Computed values

scalar-relativistic r2SCAN run on isolated Rb⁰–Xe⁰ atom pair, lowest-energy electronic solution found, interaction potential in units of the bare nucleus–nucleus Coulomb energy (remark: not checked against measurements) finished: screening function (1.3 Å apart) = 0.00432, screening function (1.4 Å apart) = 0.00342, screening function (1.5 Å apart) = 0.00272, screening function (1.6 Å apart) = 0.00216, screening function (1.8 Å apart) = 0.00136, screening function (2 Å apart) = 0.000843
ωB97M-V//ωB97X-D3(BJ) run on loss of SiCl3 from gas-phase Zn(SiCl3)Cl⁺ to form ZnCl⁺ (remark: not checked against measurements) finished: dissociation energy at 0 K = 2.04 eV